DFT results

- orthorhombic W2Si3Ge (Amm2): SevenNet-0 (machine-learned potential) (remark: without LO-TO splitting) maximum zone-center phonon frequency (no LO-TO splitting) 334 cm⁻¹
- rhombohedral AgCuAl2 (R3m): SevenNet-0 (machine-learned potential) (remark: without LO-TO splitting) maximum zone-center phonon frequency (no LO-TO splitting) 384 cm⁻¹